DFT results

CsCuSe (space group Cmcm) by optPBE-vdW => m<sub>h</sub>* (harmonic average over directions) 0.641 mₑ, G<sub>H</sub> 5.65 GPa, VRH-averaged elastic modulus E 15.11 GPa, Hill-averaged Poisson ratio 0.336, longitudinal sound speed in the polycrystalline material 2.372 km/s
sphalerite (zinc(II) sulfide), +3% [110] uniaxial strain, lateral dimensions fixed by WC => elastic strain energy 6.758 meV per atom, σ (uniaxial, tension positive) 3.660 GPa
Zr<sub>5</sub>Mo (space group C2/m), +2.4% (001) biaxial strain by PET-OMat-S (machine-learned potential) (remark: without LO-TO splitting) => maximum zone-center phonon frequency (no LO-TO splitting) 178 1/cm
Zr6ZnAg (space group Pm-3) by PBEsol (remark: without LO-TO splitting) => maximum zone-center phonon frequency (no LO-TO splitting) 229 1/cm